Simulation summary

Ti8Al3 [C2/m], neutral Ti vacancy (site 1 of 4), 33-atom cell
functional: r2SCAN+rVV10
density of electronic states g(E) within roughly 0.4 eV on either side of the Fermi level: 1.004 states/eV per atom

VFe₅C₂ [No. 4]
functional: r²SCAN
remark: doubtful
density of electronic states g(E) within roughly 0.4 eV on either side of the Fermi level: 0.601 states/eV per atom
near-EF spin polarization: -30.33 %
largest local spin magnetic moment μ_spin: 2.560 μB
mixing energy relative to V₃C and Fe₃C in the Pnma structure: -7.955 meV per atom

TaB₂ [No. 164]
functional: mBEEF
density of electronic states g(E) within roughly 0.4 eV on either side of the Fermi level: 0.324 states/eV per atom

PtAl8 [I4/mmm]
functional: vdW-DF2
density of electronic states g(E) within roughly 0.4 eV on either side of the Fermi level: 0.391 states/eV per atom

Mg4Ir2GeSi [P-6m2], Bi substituting for Ge, 1 in 4
functional: GGA-PBEsol
density of electronic states g(E) within roughly 0.4 eV on either side of the Fermi level: 0.249 states/eV per atom

Sn₅Ge₇ [No. 143], Al_Sn center (next to 1 Ge and 3 Sn), site fraction 1/15
functional: GGA-PBEsol
density of electronic states g(E) within roughly 0.4 eV on either side of the Fermi level: 0.143 states/eV per atom

YAuSi [No. 157], neutral V_Y center, 27-atom supercell
functional: HSE
density of electronic states g(E) within roughly 0.4 eV on either side of the Fermi level: 0.275 states/eV per atom

Ti2InN [P63/mmc], Hf substituting for In, 25% Hf
functional: AM05
density of electronic states g(E) within roughly 0.4 eV on either side of the Fermi level: 0.655 states/eV per atom